Calculated properties

crystal  symmetry  case  method  remark  result  measured
(11-20) ordered PbTe0.5S0.5 surface  No. 166  4.4 Å film  DFT (PBEsol)  -  surface energy γ 0.26 J/m^2  -
In2Ga2PAs3  R3m  Hg substituting for In (next to 3 As and 1 P), 1 in 8  PBE+D3(BJ)  -  calculated ε(lowest unoccupied) − ε(highest occupied) 0.000 eV  -
(110) rutile-type silica surface  -  11.8 Å film  BKS (force field)  -  surface energy γ 2.92 J/m^2  SiO2 (amorphous): mean surface energy 0.26 J/m² (296 K, total surface energy, anhydrous, heat of solution)
(111) silver surface  No. 225  4.8 Å film  PET-OMAD-S (machine-learned potential)  -  surface energy γ 0.98 J/m^2  Ag (Fm-3m): mean surface energy 1.14 J/m²
Mg3Cd  P63/mmc  (0001) surface, 10.2 Å film  RPBE  -  surface energy γ 0.59 J/m^2  -
Nb1 S1 Se1  No. 6  neutral Nb vacancy defect (v_Nb) (next to 4 S and 2 Se), 36-atom cell  GFN1-xTB (tight binding)  -  electronic density of states near the Fermi level (within about 0.4 eV) 0.907 states/eV per atom  -
InGaPSb  P3m1  neutral Sb-on-P antisite, under -2.4% of biaxial strain in the (0001) plane (on the ordered crystal's own axes), 36-atom cell, from the pure elements  DFT (PBE)  -  formation energy 0.69 eV  -
ScCoSi  Pnma  -  DFT (PBE)  doubtful: it includes the strain energy of another functional's geometry  formation energy per atom -0.84 eV atom⁻¹  -